1. VMo intermetallic [No. 65], (021) surface plane: r2SCAN meta-GGA surface energy 3.22 J/m²
2. FeGe4Mn3ScY(012) slab [No. 25]: r2SCAN meta-GGA surface energy 1.26 J/m²
3. perovskite neodymium manganite(001) slab: r2SCAN meta-GGA surface energy 1.25 J/m²
4. Pd5InAl2 [I4/mmm], (001) surface: r2SCAN meta-GGA surface energy 1.26 J/m²
5. Nb2Ir intermetallic [No. 136], (100) surface plane: r2SCAN+rVV10 surface energy 3.14 J/m²
6. magnesium niobium oxide (MgNb4O10) [No. 1], (1-11) surface plane: r2SCAN meta-GGA (remark: may be polar) surface energy 1.21 J/m²
7. CuP2SbTe6(0001) slab [No. 148]: r2SCAN+rVV10 surface energy 0.15 J/m²
8. B2 PdCu [Pm-3m], (110) surface: r2SCAN meta-GGA surface energy 1.64 J/m²
9. gallium aluminum tungsten nitride (Ga7Al24WN32) [No. 1], (111) surface plane: r2SCAN meta-GGA (remark: may be polar) surface energy 2.01 J/m²
10. strontium calcium zinc oxide (SrCa7Zn8O16) [No. 8], (111) surface plane: r2SCAN meta-GGA surface energy 1.14 J/m²
11. La27Pt17Cu [P1], (001) surface: r2SCAN meta-GGA surface energy 0.87 J/m²
12. scandium zirconium nitride (Sc5ZrN4) [No. 12], (100) surface plane: r2SCAN meta-GGA surface energy 1.22 J/m²
13. Sr(N3)2 (strontium diazide) [No. 70], (021) surface plane: r2SCAN meta-GGA surface energy 0.32 J/m²
14. CoGa3N20O56(11-1) slab [No. 5], no spin: r2SCAN+rVV10 (remark: may be polar) surface energy 0.27 J/m²
15. V3Mn4Al intermetallic [No. 229], (211) surface plane: r2SCAN meta-GGA surface energy 2.34 J/m²
16. Sc3Sn intermetallic [No. 194], (10-10) surface plane: r2SCAN meta-GGA surface energy 1.17 J/m²